Simulation summary

Crystal; Case; Functional; Remark; Result
adsorbed RhF4 on the Si-terminated (011) surface of MnP-type RhSi (axis convention b < a < c); -; rev-vdW-DF2; this method missed its lab check; "energy of adsorption (negative = exothermic) -5.87 eV; formation energy, ΔE_form, using solid Rh, HF gas and H2 gas as references -0.83 eV"
amorphous In-Zn oxide (In:Zn = 1:3); "In atom (neighbours O at 2.09, 2.13, 2.14, 2.16 and 2.17 Å; nearest metal Zn at 3.05 Å; 5.27 Å from the defect) at an O vacancy (charge +1; the missing O was bonded to 2 In and 2 Zn; nearest metals In at 1.8 Å, Zn at 2.3 Å, In at 2.6 Å, Zn at 3.2 Å and Zn at 3.3 Å)"; HSE06 on r2SCAN geometries; "a learned potential made the glass; it may ionize in a larger cell; this form is never the stable one in HSE06"; "s contribution to the local spin moment in the PAW sphere 0.003 electrons; p-electron spin moment of the atom within its PAW sphere 0.002 electrons; spin-up minus spin-down d occupation in the atom's PAW sphere 0.000 electrons"
amorphous InGaZnO4 bearing 6.9 OH groups per square nanometer; "O atom (bonded to H and C, and to Ga of the surface; donating an H bond to O) of intact adsorbed iPrOH, coverage 0.86 per nm²"; r2SCAN ΔSCF on r2SCAN+rVV10 geometries; "not checked against measurements; one small patch, and a learned potential made the glass; the surface is metastable, as it has a lower form"; "core-level O 1s binding-energy shift (relative to O bonded to H and C in gaseous iPrOH) -0.65 eV; initial-state part of the O 1s shift (relative to O bonded to H and C in gaseous iPrOH) 1.18 eV; final-state (screening) part of the O 1s shift (relative to O bonded to H and C in gaseous iPrOH) -1.83 eV"
wurtzite AlN with Lu on 50% of the cation sites; stress-free, one quasi-random Al24Lu24N48 cell, uniform polarization reversal through the layered hexagonal structure; r2SCAN+rVV10; -; "average anion displacement relative to the cations 0.953 Å; mean effective charge of an anion over its switching displacement -3.08 e"